Calculated properties

wolframite-type ScTaO4, +2% [100] uniaxial strain, lateral dimensions fixed | PBEsol | E_strained − E_unstrained: 3.999 meV per atom | longitudinal stress in uniaxial tension (+) or compression (−): 5.509 GPa
Pb2CdS2Se [Cm], +2% biaxial strain in the (001) plane | PBEsol | E_strained − E_unstrained: 4.641 meV per atom | ⟨σ∥⟩ (tension positive): 1.419 GPa
chalcopyrite AgAlS2 [I-42d, #122], under biaxial strain of +2.4% in the (110) plane, other dimensions fixed | PET-OMat-S (machine-learned potential) | E_strained − E_unstrained: 10.52 meV per atom | ⟨σ∥⟩ (tension positive): 3.083 GPa
Ba3In2O6 [I4/mmm, #139], -2% (110) biaxial strain | MACE-MPA-0 (machine-learned potential) | E_strained − E_unstrained: 8.191 meV per atom | ⟨σ∥⟩ (tension positive): -3.759 GPa
monoclinic Cu2SiS3, +3% (001) biaxial strain | CHGNet 0.3.0 (machine-learned potential) | E_strained − E_unstrained: 7.072 meV per atom | ⟨σ∥⟩ (tension positive): 2.196 GPa
AlBiO3 [C2/m, #12], -1% (001) biaxial strain | LDA | E_strained − E_unstrained: 1.201 meV per atom | ⟨σ∥⟩ (tension positive): -1.600 GPa
ordered CsYS1.5Te0.5 [P3m1, #156], -1.5% (0001) biaxial strain | SCAN | E_strained − E_unstrained: 4.255 meV per atom | ⟨σ∥⟩ (tension positive): -1.349 GPa
chalcopyrite CuGaTe2, +1.5% strain applied along the [110] axis | r2SCAN+SOC | E_strained − E_unstrained: 1.399 meV per atom | longitudinal stress in uniaxial tension (+) or compression (−): 1.084 GPa
ilmenite ZnSnO3, +2.4% strain applied along the [0001] axis | r2SCAN+rVV10 | E_strained − E_unstrained: 3.702 meV per atom | longitudinal stress in uniaxial tension (+) or compression (−): 4.399 GPa
Ga6P2AsSb3 [P3m1, #156], +3.6% strain applied along the [0001] axis | GAM | E_strained − E_unstrained: 10.54 meV per atom | longitudinal stress in uniaxial tension (+) or compression (−): 3.535 GPa
B2AsN [P-4m2, #115], +1.5% (001) biaxial strain | LDA | E_strained − E_unstrained: 5.654 meV per atom | ⟨σ∥⟩ (tension positive): 6.595 GPa
ordered Cd0.75Zn0.25Se0.25Te0.75 [R3m, #160], under biaxial strain of -2.25% in the (10-10) plane, other dimensions fixed | Stillinger-Weber (force field) | E_strained − E_unstrained: 11.55 meV per atom | ⟨σ∥⟩ (tension positive): -2.753 GPa
rutile HfO2 [P42/mnm], -2% biaxial strain in the (001) plane | TM | E_strained − E_unstrained: 12.53 meV per atom | ⟨σ∥⟩ (tension positive): -7.902 GPa
IrN2 [P2_1/c, #14], -0.75% strain applied along the [100] axis | PBEsol | E_strained − E_unstrained: 1.202 meV per atom | longitudinal stress in uniaxial tension (+) or compression (−): -5.674 GPa
YNbN2 [P63/mmc], +3% biaxial strain in the (0001) plane | PBEsol | E_strained − E_unstrained: 33.44 meV per atom | ⟨σ∥⟩ (tension positive): 14.39 GPa
Ba3Hf2O7 [I4/mmm], +0.75% biaxial strain in the (100) plane | PET-OMat-S (machine-learned potential) | E_strained − E_unstrained: 1.455 meV per atom | ⟨σ∥⟩ (tension positive): 1.877 GPa